Simulation summary

[DFT (r2SCAN)] YSc2N3 (space group P-3m1), Al incorporated on the Sc sublattice (AlSc), sublattice concentration 1/8: substitution energy E_sub = 2.71 eV
[DFT (r2SCAN)] RbMgIrCl6 (space group P312): cell length a = 6.290 Å, lattice parameter c = 7.460 Å
[DFT (PBEsol)] Pt2Ni3Al5 (space group P4/mmm), (110) slab, 4.2 Å thick: E_surf = 1.61 J/m^2
[DFT (PBEsol)] In2Ga3As4Sb (space group I-4m2), (100) surface, 8.4 Å film: E_vac − E_CBM = 3.98 eV
[DFT (PBEsol)] In4GaAl2As7 (space group Cm), neutral As vacancy (VAs) (site 4 of 7), 42 atoms/cell (remark: doubtful): M_tot per cell = 0.216 Bohr magnetons, maximum spin magnetic moment on a single atom = 0.022 Bohr magnetons
[HSEsol] KCrOsO6 (space group P312) (remark: not the ground state): maximum spin magnetic moment on a single atom = 2.351 Bohr magnetons
[DFT-LDA] PdNi2Si3 (space group P4mm), Sb substituting for Si (site 1 of 6), 1 in 24: N(E) within ~0.4 eV of EF = 0.342 states/eV per atom
[r²SCAN+SOC] ordered In0.4Al0.6P0.4As0.6 (space group C2), (100) slab, 13.6 Å thick (remark: doubtful: it includes the strain energy of another functional's geometry): E_surf = 1.12 J/m^2